Computed values

When Sr3Fe2TeO9 [P-3m1] is calculated with PBE+U, the largest spin moment on one atom is 4.190 μB.

We ran DFT (PBEsol) on Rb2PtCl4 [P4/mmm] and found that its calculated smallest direct gap is 1.984 eV.

When Al₂GaP₃ [P3m1] is calculated with GFN1-xTB (tight binding), the volume is 21.8 Å³ per atom.

When Pd₄ZrSrSi₄ [P4mm] is calculated with r²SCAN+rVV10, the density of states within about 0.2 eV of the Fermi level is 0.502 states/eV per atom.

We ran DFT (PBEsol) on Ge₃Si [C2/m] (biaxially strained by -2% in the (001) plane) and found that its lowest optical phonon at the zone centre (negative if imaginary) is 38.10 cm⁻¹.

When vanadium(III) nitride [P6₃/mmc] (biaxially strained by +1.5% in the (0001) plane) is calculated with DFT (PBE), the strain normal to the (0001) plane is -0.546 %.

We ran DFT (PBEsol) on LiKO₈I₂ [R3̄m] and found that its electron effective mass is 0.54 electron masses.

We ran MACE-MPA-0+D3(BJ) (machine-learned potential) on GaIn₃P₃As [Imm2] (Imm2 ordering, 42% unlike pairs) and found that its energy relative to the Pm order is 0.119 meV/atom.